- Zr/AlGaSb2(001) Schottky junction: r²SCAN areal energy density of the interface -0.56 J m⁻²
- V3Ir/Si(111) Schottky junction: r²SCAN areal energy density of the interface 0.37 J m⁻²
- Cu(001) deposited on Ta3N5(110) (pseudobrookite type): r2SCAN+rVV10 with HSE06 band edges Schottky barrier to the conduction band 0.35 eV
- orthorhombic ThSe2(001)/tetragonal KInTe2(100) stack: r2SCAN+rVV10 ideal work of separation (W_sep) 0.54 J m⁻², shortest distance across the interface 3.15 angstrom, interfacial dipole shift 0.81 eV
- Pm-3m ScPt3(110) on R-3m KErTe2(10-14): r2SCAN+rVV10 with HSE06 band edges (remark: this method failed a lab check: a barrier's change between two metals on one substrate; 4f levels left out) Schottky barrier to the conduction band 0.57 eV, Schottky barrier to the valence band 1.07 eV
- Pt(111) on ZrO2-ended BaZrO3(001) (cubic perovskite structure): r2SCAN+rVV10 with HSE06 band edges Schottky barrier to the conduction band 2.24 eV
- Cd replacing Ga or In at the interface of In0.25Ga0.75As grown on GaAs(001), 1.56·10¹⁴ at./cm²: HSE energy at the Ga site in bulk GaAs relative to the main interface site 0.23 eV, energy for Ga-site substitution in the second In0.25Ga0.75As atomic layer with respect to the main interfacial site 0.00 eV, energy at the Ga site in bulk In0.25Ga0.75As relative to the main interface site -0.06 eV
- interstitial sodium impurity at the film-substrate interface of GaP on Si(001), 0.84·10¹⁴ at./cm²: r²SCAN segregation energy relative to bulk silicon 0.02 eV, E(solute at interface) − E(solute in bulk GaP) -0.13 eV
- ScB2 on Si(110): r²SCAN areal energy density of the interface 1.16 J m⁻²
- Fm-3m HfO2(110), distorted by relaxation, on P4/mmm TiAl(101), which rearranged: r2SCAN+rVV10 (remark: this method missed its lab check) bulk-crystal DC dielectric constant of the film material in the thickness direction 31.9, ion-clamped dielectric constant of the film's bulk crystal perpendicular to the film plane 4.93
- tetragonal PtS(101)/cubic BP(110) stack: r2SCAN+rVV10 ideal work of separation (W_sep) 1.38 J m⁻², shortest distance across the interface 1.92 angstrom, interfacial dipole shift 0.32 eV
- Cd replacing Ga or In at the interface of In0.5Ga0.5As grown on InP(001), 1.43·10¹⁴ at./cm²: HSE E(solute at interface) − E(solute in bulk InP) -0.25 eV, E(solute at interface) − E(solute in bulk In0.5Ga0.5As) 0.07 eV, ΔE for solute transfer (bulk InP → bulk In0.5Ga0.5As) -0.32 eV
- Be4B/3C-SiC(110) Schottky junction: r2SCAN with HSE06 band edges (remark: this method failed its lab check) Schottky barrier to the conduction band 0.62 eV, Schottky barrier to the valence band 1.60 eV
- Ni2Si/Si(100) Schottky junction, with interfacial In: r²SCAN areal energy density of the interface 1.27 J m⁻²
- orthorhombic CdP2(100)/orthorhombic perovskite NdGaO3(100) stack: r2SCAN+rVV10 ideal work of separation (W_sep) 1.04 J m⁻², shortest distance across the interface 2.25 angstrom, interfacial dipole shift 0.20 eV
- body-centered cubic V(110)/orthorhombic MoO3(100) stack: r2SCAN+rVV10 (remark: this method failed a lab check: work of separation) ideal work of separation (W_sep) 3.98 J m⁻²